Simulation summary

rock-salt thallium bromide by AFQMC → K$_0$ 21 GPa [measured: TlBr (CsCl type, Pm-3m): bulk modulus 22.47 GPa (single crystal, 293 K, adiabatic, ultrasonic pulse)]
Sr3AsSb (Pmmn) by SevenNet-0 (machine-learned potential) → K$_0$ 28 GPa
Y$_2$VAsO$_8$ (I-4m2, no. 119) by PET-OMat-S (machine-learned potential) → K$_0$ 124 GPa
Ti$_3$TaO (Pm-3m, no. 221) by MACE-MPA-0 (machine-learned potential) → K$_0$ 141 GPa
YZr3Al8 (P3m1) by DFT-PBEsol → K$_0$ 109 GPa
BaSrLaCa$_3$ (I4/mmm, no. 139) by DFT-PBEsol → K$_0$ 16 GPa
Mg$_2$Y (I4/mmm, no. 139) by DFT-PBEsol → K$_0$ 41 GPa
CaMgSe$_2$ (R-3m, no. 166) by DFT (LDA) → K$_0$ 63 GPa
InGa$_3$As$_2$Sb$_2$ (R3m, no. 160) by PET-MAD-S 1.6 (machine-learned potential) → K$_0$ 54 GPa
Sc$_3$AlGeO$_8$ (Cm, no. 8) by DFT-PBEsol → K$_0$ 138 GPa
Pd3Si (Pm-3m) by DFT (LDA) → K$_0$ 226 GPa
NaLa$_2$TaSO$_5$ (Pc, no. 7) by MACE-MPA-0+D3(BJ) (machine-learned potential) → K$_0$ 61 GPa
MgHg$_3$S$_4$ (P3m1, no. 156) by DFT (LDA) → K$_0$ 65 GPa
RbK3Cu4O4 (No. 44) by MACE-MPA-0 (machine-learned potential) → K$_0$ 27 GPa
Ta4V4AlSn3 (P2/m) by DFT-PBEsol → K$_0$ 178 GPa
K2Li2SnTe4 (C222) by PET-OMat-S+D3(BJ) (machine-learned potential) → K$_0$ 14 GPa